Calculated properties

A boron atom occupying a gallium lattice site in hexagonal GaN (charge +1, spin 1/2, about C3v symmetry, nucleus: Ga with 4 N at 1.93 to 2.05 Å, 5.2 Å from the atom with the most spin, mean of 3 alike) was studied in HSE06, where its nuclear quadrupole coupling constant (NQCC) of gallium-69 equals 24.8 MHz, its electric field gradient asymmetry parameter equals 0.03, its N↑ − N↓ in the atom's Voronoi cell equals 0.001 electrons, its atomic p spin population ρ_p (PAW sphere) equals 0.001 electrons and its d-orbital spin population in the atom's PAW sphere equals 0.001 electrons.